formula, symmetry, system, method, remark, result
I6 Rb2 Se1, Fm-3m, -, hybrid DFT (HSE06), doubtful, directionally averaged hole effective mass (harmonic mean) 0.855 m0
GaBN2, P-6m2, at 3 GPa, r²SCAN+D3(BJ), doubtful, directionally averaged hole effective mass (harmonic mean) 0.512 m0
La1 O6 Sc3, Imm2, -, DFT (PBEsol), -, directionally averaged hole effective mass (harmonic mean) 1.058 m0
Mg4Ge3Se5Te2, R3m, -, DFT (r2SCAN), -, directionally averaged hole effective mass (harmonic mean) 0.636 m0
C₄H₁₅B₁₁Br₆Sn, P-1, -, PBEsol+D3, doubtful, directionally averaged hole effective mass (harmonic mean) 2.889 m0
Na2 S4 Si1 Zn1, I-4, at 2 GPa, rev-vdW-DF2+U, -, directionally averaged hole effective mass (harmonic mean) 0.670 m0
YAuOS, Cmme, +1% biaxial strain in the (001) plane, OFR2, -, directionally averaged hole effective mass (harmonic mean) 0.332 m0; energy difference ΔE with respect to the unstrained lattice 1.637 meV per atom; ⟨σ_∥⟩ (tension positive) 1.600 GPa
layered perovskite strontium orthotitanate, -, -, mBJ, -, directionally averaged hole effective mass (harmonic mean) 1.780 m0
Hf2 S4 Se2 Sn1, P3m1, -, r²SCAN+rVV10, -, directionally averaged hole effective mass (harmonic mean) 0.339 m0
In1 O6 Sc3, Cm, -, DFT (PBEsol), -, directionally averaged hole effective mass (harmonic mean) 2.728 m0
Ge1 Hf1 O8 Si2, I-4m2, -, DFT (PBEsol), -, directionally averaged hole effective mass (harmonic mean) 1.957 m0
Ag1 In2 Na1 Te4, I-42m, -, DFT (PBEsol), doubtful: the gap is so narrow that the bands may be inverted, directionally averaged hole effective mass (harmonic mean) 0.141 m0